Sn2HgZn2Te5 in R3m by HSE12 -> computed Eg^dir 0.997 eV
Zn4P6N12S in I-43m by HSE06 -> computed Eg^dir 6.002 eV, orientationally averaged effective hole mass (harmonic average) 1.964 m₀
C₄H₈N₁₀O₈ in P1̄, at 4.5 gigapascals by HSEsol -> computed Eg^dir 3.704 eV, orientationally averaged effective hole mass (harmonic average) 3.126 m₀
C₆H₁₆Ga₂Cl₄N₂ in P1̄, at the lattice parameters of C₆H₁₆Al₂Cl₄N₂ by rVV10 -> computed Eg^dir 4.348 eV
CdK₂O₄Ti in I4̄, shear strain of +1.12% between the [001] and [110] directions by evGW0@PBEsol -> computed Eg^dir 5.262 eV
Ge2Sn3ZnO6 in P4mm by r2SCAN+rVV10 -> computed Eg^dir 1.321 eV
Na4MgSi2Se6 in C2, -3% uniaxial strain along [100], other dimensions held by MS1 -> computed Eg^dir 3.568 eV [lab value: unstrained Na4MgSi2Se6 (monoclinic, C2): band gap 2.85 eV]
Mo₂O₈PbSr in I4̄, +0.8% axial strain in the [001] direction by HSE06 -> computed Eg^dir 4.741 eV, strain energy 0.140 meV per atom, uniaxial stress (tension positive) 0.571 GPa
NaNbO₆W in P4̄2₁m, -1% (001) biaxial strain by GW (G0W0@HSE06) -> computed Eg^dir 4.371 eV
Cs₂NiO₆Te in P3̄m1, at 12 gigapascals by r2SCAN -> computed Eg^dir 1.988 eV
C16H22O8 in P-1 by DD-r2SCANH -> computed Eg^dir 5.766 eV
cubic Cl₃CsPb in Pm3̄m by vdW-DF-C09 -> computed Eg^dir 1.898 eV